Simulation summary

Formula	System	Functional	Remark	Result
Mo substituting for Si at the coincidence interface of tetragonal MoSi2(110) with TiN(001)	single antisite per 1.06 nm², domain-matched 6:12 in surface cells, rotated 1.7°, residual strain of 2.7% and -3.8% in the TiN	r²SCAN	this method missed its lab check; an idealized interface, with no sites tried inside the TiN	Rice–Wang ΔW_sep per antisite atom (TiN fracture surface, < 0 embrittling) 5.74 eV; ΔW_sep/A, antisite atom on the TiN fracture surface 0.87 J/m²
Al substituting for Rh at the Σ3 (111)[1-10] symmetric tilt grain boundary in CsCl-type RhAl	one antisite atom per 0.61 nm²	GGA-PBEsol	not checked against measurements; the fracture surfaces are metastable	Rice-Wang change in work of separation per antisite atom, with the antisite atom at its most stable site on either fracture surface (negative = embrittling) -0.82 eV